DFT results

[r2SCAN ΔSCF on r2SCAN+rVV10 geometries] bare Pd(111) surface, surface Pd atom (bonded to H and 9 Pd, and to As of the adsorbate; 0.1 Å above the adsorbate-free surface's top heavy atom) beside reacted AsH3 (split into As (on Pd) and 3 × H (on Pd)), coverage 0.95 per nm² (remark: its lab check passed, but had no case like this; other products may be lower): Pd 3d5/2 core-level binding energy (CLBE, Fermi-level reference, aligned to one measured peak) = 335.93 eV, Pd 3d5/2 binding energy shift relative to the substrate peak = 0.85 eV, Pd 3d5/2 XPS shift due to initial-state effects, measured from the substrate's own peak = 0.42 eV, Pd 3d5/2 final-state shift vs. the substrate line = 0.43 eV